atomic O adsorbed on Ru(0001) precovered with 1.3 dmpd per nm², 1.59 nm² cell, dmpd: 2,4-dimethylpentadienyl
functional: RPBE//rev-vdW-DF2
remark: the same calculation in rev-vdW-DF2 missed its lab check on clean surfaces; the clean surface's cell may differ in width
change in adsorption energy from the clean surface (positive if weaker): 0.03 eV